Simulation summary

Compound; Space group; Theory; Formation enthalpy [eV atom⁻¹]
SrCdF4; I41/a, tetragonal; r²SCAN; -3.35
Hf3MnIr2; P4/mmm, tetragonal; r²SCAN; -0.71
Co2MnV3(PO4)6; P1, triclinic; r2SCAN+U; -2.35
CsKCuSb; Cmcm; r2SCAN+rVV10; -0.42